Calculated properties

At the DFT (PBEsol) level, an ordered alloy formed by replacing 1 out of every 8 P atoms with Si in indium monophosphide in F-43m, no. 216 (In$_{8}$P$_{7}$Si (F-43m), uncharged cell, pure shear stress on (111) along [11-2], other stresses zero) shows a true stress in shear at 1.4% strain of 0.23 GPa, a true stress in shear at 3.5% strain of 0.59 GPa, a true stress in shear at 7% strain of 1.16 GPa, a true stress in shear at 10.5% strain of 1.73 GPa, a true stress in shear at 14% strain of 2.23 GPa and a true stress in shear at 17.5% strain of 2.66 GPa.

At the RPBE level, barium titanium oxide in P4mm, no. 99 (tetragonal perovskite, (011)[100] shear, other stresses relaxed) (remark: in r2SCAN the structure is unstable, or nearly so, even before it's strained; the structure may change to another form before the highest stress; past the peak, where the crystal may have given way) shows a true stress in shear at 11.8% strain of 5.80 GPa.

At the RPBE level, cobalt disilicide in Fm-3m, no. 225 (fluorite structure, (111)[11-2] shear, other stress components relaxed) (remark: past the first instability in r2SCAN) shows a true stress in shear at 21% strain of 14.3 GPa, a true stress in shear at 24.5% strain of 15.8 GPa, a true stress in shear at 28% strain of 16.8 GPa, a true stress in shear at 31.5% strain of 17.6 GPa and a true stress in shear at 35% strain of 17.1 GPa.

At the DFT (PBEsol) level, metallic rhodium in Fm-3m, no. 225 (pure shear stress on the (001) plane in the [110] direction) shows a true stress in shear at 1.4% strain of 2.99 GPa, a true stress in shear at 3.5% strain of 7.37 GPa, a true stress in shear at 7% strain of 14.1 GPa and a true stress in shear at 10.5% strain of 19.7 GPa.

At the DFT (PBEsol) level, Al3Sc in Pm-3m (L12 structure, in shear on (110) along [001], other stresses relaxed) shows a true stress in shear at 1.4% strain of 1.13 GPa, a true stress in shear at 3.5% strain of 2.77 GPa, a true stress in shear at 7% strain of 5.29 GPa, a true stress in shear at 10.5% strain of 7.77 GPa, a true stress in shear at 14% strain of 10.1 GPa and a true stress in shear at 17.5% strain of 11.9 GPa.

According to DFT (PBEsol), zirconium in P6$_{3}$/mmc, no. 194 (pure shear stress on the (10-10) plane in the [-12-10] direction) has a true stress in shear at 7.9% strain of 1.77 GPa, a true stress in shear at 8.8% strain of 1.47 GPa and a true stress in shear at 10.5% strain of 1.04 GPa.

At the r2SCAN meta-GGA level, nickel in Fm-3m, no. 225 (pure shear stress on the (110) plane in the [001] direction) (remark: past the first instability in PBEsol) shows a true stress in shear at 35% strain of 29.7 GPa.

At the DFT (PBEsol) level, cobalt metal in P6$_{3}$/mmc, no. 194 (pure shear stress on the (10-10) plane in the [-12-10] direction) shows a true stress in shear at 17.5% strain of 7.93 GPa.

At the DFT (PBEsol) level, TiSi2 in P6222 (C40 structure, in shear on (0001) along [-12-10], other stresses relaxed) shows a true stress in shear at 1.4% strain of 1.33 GPa, a true stress in shear at 3.5% strain of 3.28 GPa, a true stress in shear at 7% strain of 6.35 GPa, a true stress in shear at 10.5% strain of 8.94 GPa, a true stress in shear at 14% strain of 10.9 GPa and a true stress in shear at 17.5% strain of 12.4 GPa.

At the r2SCAN meta-GGA level, nickel trialuminide in Pnma, no. 62 (cementite structure with lattice parameters c < a < b, shear on the (010) plane in the [001] direction, remaining stresses relaxed to zero) shows a true stress in shear at 17.5% strain of 9.12 GPa and a true stress in shear at 21% strain of 8.33 GPa.

According to r2SCAN meta-GGA, AuSn in P6$_{3}$/mmc, no. 194 (NiAs-type crystal, [1-100] shear loading on (0001), cell otherwise free to relax) has a true stress in shear at 14% strain of 2.65 GPa and a true stress in shear at 17.5% strain of 2.10 GPa.

At the RPBE level, cadmium(II) selenide in P6$_{3}$mc, no. 186 (wurtzite-type, sheared along [2-1-10] on (0001) with the remaining stresses relaxed to zero) shows a true stress in shear at 21% strain of 2.23 GPa, a true stress in shear at 24.5% strain of 2.44 GPa, a true stress in shear at 28% strain of 2.57 GPa, a true stress in shear at 31.5% strain of 2.61 GPa and a true stress in shear at 35% strain of 2.55 GPa.

According to DFT (PBEsol), an ordered alloy formed by replacing 1 out of every 8 Ga atoms with Si in gallium monoarsenide in F-43m, no. 216 (Ga$_{7}$SiAs$_{8}$ (F-43m), uncharged cell, pure shear stress on (111) along [11-2], other stresses zero) has a true stress in shear at 1.4% strain of 0.26 GPa, a true stress in shear at 3.5% strain of 0.58 GPa, a true stress in shear at 7% strain of 1.06 GPa, a true stress in shear at 10.5% strain of 1.62 GPa, a true stress in shear at 14% strain of 2.16 GPa and a true stress in shear at 17.5% strain of 2.71 GPa.

According to r2SCAN meta-GGA, aluminium arsenide in F-43m, no. 216 (constant hydrostatic P = −2 GPa, (111)[11-2] shear, other σ$_{ij}$ relaxed, stress and strain referenced to the state under P alone) has a true stress in shear at 1.4% strain of 0.50 GPa, a true stress in shear at 3.5% strain of 1.21 GPa, a true stress in shear at 7% strain of 2.27 GPa, a true stress in shear at 10.5% strain of 3.19 GPa, a true stress in shear at 14% strain of 3.98 GPa and a true stress in shear at 17.5% strain of 4.66 GPa.

According to DFT (PBEsol), BeO in P63mc (wurtzite structure, in shear on (0001) along [1-100], other stresses relaxed) has a true stress in shear at 1.4% strain of 1.91 GPa, a true stress in shear at 3.5% strain of 4.75 GPa, a true stress in shear at 7% strain of 9.31 GPa, a true stress in shear at 10.5% strain of 13.5 GPa, a true stress in shear at 14% strain of 17.2 GPa and a true stress in shear at 17.5% strain of 20.3 GPa.

At the r2SCAN meta-GGA level, TaSi2 in P6222 (C40 structure, in shear on (0001) along [01-10], other stresses relaxed) shows a true stress in shear at 18.8% strain of 21.9 GPa, a true stress in shear at 19.2% strain of 21.9 GPa, a true stress in shear at 20.1% strain of 21.4 GPa and a true stress in shear at 21% strain of 20.6 GPa.

At the DFT (PBEsol) level, trinickel aluminide in Pm-3m, no. 221 (L1₂ structure, shear on (111) along [-1-12], all other stresses relaxed) (remark: past the first instability in PBEsol) shows a true stress in shear at 17.5% strain of 14.0 GPa, a true stress in shear at 21% strain of 16.1 GPa, a true stress in shear at 24.5% strain of 17.5 GPa, a true stress in shear at 28% strain of 18.1 GPa, a true stress in shear at 31.5% strain of 17.9 GPa and a true stress in shear at 35% strain of 16.9 GPa.

At the r2SCAN meta-GGA level, elemental silicon in P6$_{3}$/mmc, no. 194 (hexagonal-diamond structure, in shear on (10-10) along [-12-10], other stresses relaxed) shows a true stress in shear at 21% strain of 10.8 GPa, a true stress in shear at 24.5% strain of 11.2 GPa, a true stress in shear at 28% strain of 11.1 GPa and a true stress in shear at 31.5% strain of 10.3 GPa.

At the DFT (PBEsol) level, InAs in F-43m (under a constant hydrostatic pressure of 8 GPa, in shear on (111) along [11-2], other stresses relaxed, stress and strain counted from the hydrostatic state) shows a true stress in shear at 1.4% strain of 0.25 GPa, a true stress in shear at 3.5% strain of 0.59 GPa, a true stress in shear at 7% strain of 1.08 GPa, a true stress in shear at 10.5% strain of 1.44 GPa, a true stress in shear at 14% strain of 1.69 GPa and a true stress in shear at 17.5% strain of 1.85 GPa.

According to RPBE, ruthenium monosilicide in Pm-3m, no. 221 ((110)[001] shear with a fixed superimposed hydrostatic pressure of 8 GPa, other stresses relaxed to their hydrostatic values, stress and strain in excess of the hydrostatic preload) (remark: past the first instability in r2SCAN) has a true stress in shear at 35% strain of 17.2 GPa, a true stress in shear at 38.5% strain of 17.0 GPa and a true stress in shear at 42% strain of 16.7 GPa.

According to r2SCAN+rVV10, WSe2 in P63/mmc (2H polytype, in shear on (0001) along [1-100], other stresses relaxed) has a true stress in shear at 6.1% strain of 0.57 GPa, a true stress in shear at 7% strain of 0.48 GPa and a true stress in shear at 10.5% strain of -0.10 GPa.

At the RPBE level, gallium(III) antimonide in F-43m, no. 216 (constant hydrostatic P = −2 GPa, (111)[11-2] shear, other σ$_{ij}$ relaxed, stress and strain referenced to the state under P alone) shows a true stress in shear at 42% strain of 3.48 GPa.

According to DFT (PBEsol), pentatungsten trisilicide in I4/mcm, no. 140 (W$_{5}$Si$_{3}$-type crystal, [1-11] shear loading on (110), cell otherwise free to relax) has a true stress in shear at 21% strain of 18.6 GPa and a true stress in shear at 21.9% strain of 18.6 GPa.

According to r2SCAN meta-GGA, NaCl in Fm-3m (in shear on (110) along [1-10], other stresses relaxed) (remark: past the first instability in r2SCAN) has a true stress in shear at 20.1% strain of 3.04 GPa, a true stress in shear at 21% strain of 3.06 GPa, a true stress in shear at 22.4% strain of 3.06 GPa, a true stress in shear at 24.5% strain of 3.05 GPa and a true stress in shear at 28% strain of 2.93 GPa.

At the DFT (PBEsol) level, MoSi2 in P6222 (C40 structure, in shear on (0001) along [01-10], other stresses relaxed) (remark: treated as a metal, though r2SCAN gives it a small gap) shows a true stress in shear at 1.4% strain of 2.09 GPa, a true stress in shear at 3.5% strain of 5.20 GPa, a true stress in shear at 7% strain of 10.3 GPa, a true stress in shear at 10.5% strain of 15.1 GPa, a true stress in shear at 14% strain of 19.4 GPa and a true stress in shear at 17.5% strain of 23.1 GPa.

At the RPBE level, barium difluoride in Fm-3m, no. 225 (fluorite structure, (001)[110] shear, other stress components relaxed) shows a true stress in shear at 21% strain of 3.07 GPa and a true stress in shear at 23.3% strain of 3.11 GPa.

At the r2SCAN meta-GGA level, titanium(IV) oxide in P4$_{2}$/mnm, no. 136 (rutile type, shear system (110)[001], other stress components held at zero) shows a true stress in shear at 1.4% strain of 1.79 GPa.

According to r2SCAN meta-GGA, GaP in F-43m (in shear on (111) along [1-10], other stresses relaxed) has a true stress in shear at 1.4% strain of 0.67 GPa, a true stress in shear at 3.5% strain of 1.67 GPa, a true stress in shear at 7% strain of 3.28 GPa, a true stress in shear at 10.5% strain of 4.77 GPa, a true stress in shear at 14% strain of 6.10 GPa and a true stress in shear at 17.5% strain of 7.27 GPa.

According to RPBE, tantalum(IV) carbide in Fm-3m, no. 225 (pure shear stress on the (001) plane in the [110] direction) (remark: past the first instability in r2SCAN) has a true stress in shear at 21% strain of 31.7 GPa, a true stress in shear at 24.5% strain of 33.7 GPa, a true stress in shear at 25.7% strain of 33.8 GPa, a true stress in shear at 28% strain of 33.3 GPa and a true stress in shear at 31.5% strain of 30.8 GPa.

According to DFT (PBEsol), elemental ruthenium in Fm-3m, no. 225 (pure shear stress on the (001) plane in the [110] direction) (remark: past the first instability in r2SCAN) has a true stress in shear at 7% strain of 18.0 GPa, a true stress in shear at 10.5% strain of 25.6 GPa, a true stress in shear at 14% strain of 31.6 GPa, a true stress in shear at 17.5% strain of 35.9 GPa, a true stress in shear at 21% strain of 38.0 GPa and a true stress in shear at 24.5% strain of 37.0 GPa.

According to RPBE, zinc telluride in F-43m, no. 216 (pure shear stress on the (111) plane in the [-1-12] direction) has a true stress in shear at 1.4% strain of 0.24 GPa, a true stress in shear at 3.5% strain of 0.62 GPa, a true stress in shear at 7% strain of 1.30 GPa, a true stress in shear at 10.5% strain of 2.00 GPa, a true stress in shear at 14% strain of 2.73 GPa and a true stress in shear at 17.5% strain of 3.43 GPa.

At the DFT (PBEsol) level, niobium(III) nitride in Fm-3m, no. 225 (pure shear stress on the (111) plane in the [1-10] direction) (remark: in r2SCAN the structure is unstable, or nearly so, even before it's strained) shows a true stress in shear at 12.2% strain of 13.1 GPa and a true stress in shear at 14% strain of 13.5 GPa.